Simulation summary

Sr3ZrNb2O9 [P-3m1, trigonal]
functional: r²SCAN
volume: 13.5 Å³/atom

Ta2Mo2AsP3 [Cm, monoclinic], neutral Ta vacancy (V_Ta) (site 1 of 2), 24-atom cell
functional: PBEsol
density of states within about 0.4 eV of the Fermi level: 0.366 states/eV per atom